Calculated properties

Compound  Space group  Functional  Result
In3Sr3Zn  C2/m  DFT (r2SCAN)  Sr 4d partial density of states at the Fermi level per eV per Sr atom 0.61; Zn 3d partial density of states at the Fermi level per eV per Zn atom 0.010; In 5s partial density of states at the Fermi level per eV per In atom 0.030; In 5p partial density of states at the Fermi level per eV per In atom 0.95
CaNi10Zr  Pmmm  DFT (r2SCAN)  nearest-neighbour Ni–Ni distance 2.34 angstrom; closest Zr–Ni contact distance 2.69 angstrom; closest Ca–Ni contact distance 2.81 angstrom